Task: estimate the RPBE result for Hg5SeTe4 (Cm) (-0.5% biaxial strain in the (001) plane).
Answer: V/N 36.8 Å³ per atom